BaCr4S7 in P21/c
functional: r²SCAN
bulk over shear modulus: 1.76
longitudinal sound speed: 5.19 km/s
transverse sound speed: 2.95 km/s
mean sound speed: 3.28 km/s
Debye temperature: 365 K
minimum lattice thermal conductivity: 0.86 W/(m K)

Sc2FeNiGa4 in Amm2
functional: r²SCAN
remark: metallic, and in good metals electrons carry most of the heat
bulk over shear modulus: 1.93
longitudinal sound speed: 5.41 km/s
transverse sound speed: 2.99 km/s
mean sound speed: 3.34 km/s
Debye temperature: 397 K
minimum lattice thermal conductivity: 1.0 W/(m K)

rhombohedral CuAgF6 in #148
functional: r²SCAN
bulk over shear modulus: 1.08
longitudinal sound speed: 3.88 km/s
transverse sound speed: 2.49 km/s
mean sound speed: 2.74 km/s
Debye temperature: 351 K
minimum lattice thermal conductivity: 0.92 W/(m K)

monoclinic Mo2P3O11 in #5
functional: r2SCAN+U
bulk over shear modulus: 2.05
longitudinal sound speed: 6.10 km/s
transverse sound speed: 3.32 km/s
mean sound speed: 3.70 km/s
Debye temperature: 462 K
minimum lattice thermal conductivity: 1.2 W/(m K)

monoclinic In5Se5Cl in #11
functional: r2SCAN+rVV10
bulk over shear modulus: 2.02
longitudinal sound speed: 3.26 km/s
transverse sound speed: 1.78 km/s
mean sound speed: 1.99 km/s
Debye temperature: 199 K
minimum lattice thermal conductivity: 0.43 W/(m K)

Ca3Zn3Ga in C2/m
functional: r²SCAN
remark: metallic, and in good metals electrons carry most of the heat
bulk over shear modulus: 1.87
longitudinal sound speed: 4.32 km/s
transverse sound speed: 2.41 km/s
mean sound speed: 2.69 km/s
Debye temperature: 278 K
minimum lattice thermal conductivity: 0.61 W/(m K)

orthorhombic Al5ZnNi6 in #65
functional: r²SCAN
remark: metallic, and in good metals electrons carry most of the heat
bulk over shear modulus: 2.32
longitudinal sound speed: 6.50 km/s
transverse sound speed: 3.40 km/s
mean sound speed: 3.80 km/s
Debye temperature: 499 K
minimum lattice thermal conductivity: 1.4 W/(m K)

orthorhombic NbZr6Hf in #38
functional: r²SCAN
remark: metallic, and in good metals electrons carry most of the heat
bulk over shear modulus: 3.54
longitudinal sound speed: 4.32 km/s
transverse sound speed: 1.96 km/s
mean sound speed: 2.21 km/s
Debye temperature: 233 K
minimum lattice thermal conductivity: 0.57 W/(m K)

tetragonal CoZrAs2 in #129
functional: r²SCAN
remark: metallic, and in good metals electrons carry most of the heat
bulk over shear modulus: 1.96
longitudinal sound speed: 5.51 km/s
transverse sound speed: 3.03 km/s
mean sound speed: 3.38 km/s
Debye temperature: 397 K
minimum lattice thermal conductivity: 1.0 W/(m K)

monoclinic C12H8CuN8NiO4 in #15
functional: r2SCAN+rVV10
bulk over shear modulus: 2.05
longitudinal sound speed: 4.57 km/s
transverse sound speed: 2.48 km/s
mean sound speed: 2.77 km/s
Debye temperature: 358 K
minimum lattice thermal conductivity: 1.0 W/(m K)

β-ZnC2O4
functional: r²SCAN
bulk over shear modulus: 1.56
longitudinal sound speed: 5.39 km/s
transverse sound speed: 3.17 km/s
mean sound speed: 3.51 km/s
Debye temperature: 479 K
minimum lattice thermal conductivity: 1.4 W/(m K)

tetragonal SnPt2CaSi in #129
functional: r²SCAN
remark: metallic, and in good metals electrons carry most of the heat
bulk over shear modulus: 3.44
longitudinal sound speed: 4.11 km/s
transverse sound speed: 1.88 km/s
mean sound speed: 2.12 km/s
Debye temperature: 234 K
minimum lattice thermal conductivity: 0.60 W/(m K)